Computed values

With HISS, we obtain for C_O near the a-Al₂O₃/a-InGaZnO₄ interface (in the amorphous InGaZnO₄, 1.2 Å away from interface 1) (remark: one site in one model; a metastable level in HSE06; a nearby site is lower; a lower state of another sort isn't counted; includes a wider rearrangement of the stack; an unsure charge correction; the same calculation in HSE06 missed its lab check) a (+5/+4) charge transition level above the a-InGaZnO₄ VBM of 1.18 eV.

Calculations on a short-circuited Mo(110)/ZrO₂(001)/Mo(110) capacitor with a polar Pca2_1 film (8 cation planes, bcc Mo electrodes strained to the film, abrupt interfaces, single domain, P relative to cubic fluorite, top interface with 1/2 O removed and 1/2 N added per outermost cation, P pointing toward the top interface) with PBEsol on r2SCAN+rVV10 geometries (remark: not checked against measurements) yield a top-interface CBO shift from the stoichiometric-interface value of -0.66 eV.

Calculations on Ge-doped AlP (F-43m, 6.25% of Al sites substituted, 1.5×10²¹ cm⁻³) (periodic neutral impurities, r2SCAN lattice of the undoped host, spin-orbit coupling neglected) with LAK on r2SCAN geometries (remark: the same calculation in HSE06 missed its lab check; its carriers are neither clearly free nor bound) yield a calculated dopant-induced band-gap change ΔEg between host-derived band edges of -0.014 eV.

With r2SCAN+rVV10, we obtain for the band of the Si-N stretch of NH2 bonded to Si (2 modes per cell) at the reacting site after the step N-H* + HfCl4 → N-HfCl3* + HCl on β-phase Si₃N₄ (10-10) surface with areal densities of 4.5 NH₂/nm² and 4.5 NH/nm² (simulation cell of 1.3 nm²) (remark: not checked against measurements; the product may have lower forms) a surface-normal component of the infrared intensity per cell of 9.4 km/mol.